First-principles data

With r2SCAN+SOC, we obtain for Sr$_{3}$WO$_{6}$ (tristrontium tungstate) [P2$_{1}$/c] a r2SCAN gap with the coupling of 3.46 eV.
Calculations on Ba$_{2}$TaWO$_{6}$ [Fm$\bar{3}$m] with r2SCAN+U yield a shear modulus of 96.0 GPa, a Young's modulus of 243 GPa, a Poisson ratio of 0.27, a density of 8.77 g/cm³, a hydrostatic bulk modulus of 173 GPa and a universal anisotropy index of 0.34.
Calculations on Mg$_{2}$Ga$_{4}$Ge [I4/mmm] with r2SCAN yield a permittivity at 633 nm (ε1) of -2.6 and a permittivity at 633 nm (ε2) of 43.
With r2SCAN+rVV10, we obtain for CaZnSb$_{2}$ [I4/mmm] a permittivity at 633 nm (ε1) of 9.9 and a permittivity at 633 nm (ε2) of 5.1.
Calculations on CsNa$_{2}$CuS$_{2}$ [I4/mmm] with r2SCAN+rVV10 shifted to the HSE06 gap yield a refractive index at long wavelengths of 1.89, an electronic permittivity of 3.59, a refractive index at 589 nm of 1.96, a birefringence at long wavelengths of 0.130, a birefringence at 589 nm of 0.149 and a Abbe number of 18.
With r2SCAN, we obtain for CeIrPtSi$_{2}$ [P4/nmm] an electrons per atom (filled shells, Pt 5d) of 8.9, a band centre from the Fermi level (filled shells, Pt 5d) of -4.71 eV, an electrons per atom (filled shells, Si 3p) of 2.7 and a band centre from the Fermi level (filled shells, Si 3p) of -4.19 eV.
With r2SCAN+rVV10, we obtain for BaErCuSe3 [Cmcm] a volume of 25.0 Å³/atom.
With r2SCAN, we obtain for Mn$_{4}$Al$_{11}$ [P$\bar{1}$] an elastic constant (C44) of 73.0 GPa, an elastic constant (C55) of 81.4 GPa, an elastic constant (C66) of 71.7 GPa, an elastic constant (C14) of 2.3 GPa, an elastic constant (C15) of -7.7 GPa and an elastic constant (C16) of -13.3 GPa.
With r2SCAN+rVV10, we obtain for C13H12FNO4 [P-1] a theoretical least direct gap of 2.89 eV.
Calculations on GdOs$_{2}$Si$_{2}$ [I4/mmm] with r2SCAN yield a nearest neighbours (Os–Si) of 2.39 Å and a nearest neighbours (Gd–Os) of 3.20 Å.
With r2SCAN, we obtain for Y$_{6}$C$_{3}$SeS$_{2}$ [C2/m] an energy above hull of 5 meV/atom, a cohesive energy of 6.16 eV/atom and a density of 5.07 g/cm³.
With r2SCAN, we obtain for Zr$_{4}$SiN$_{2}$ [Cmcm] an interband ε2 (0.5 eV) of 46, an interband ε2 (0.75 eV) of 49, an interband ε2 (1 eV) of 41, an interband ε2 (1.25 eV) of 28, an interband ε2 (1.5 eV) of 25 and an interband ε2 (2 eV) of 19.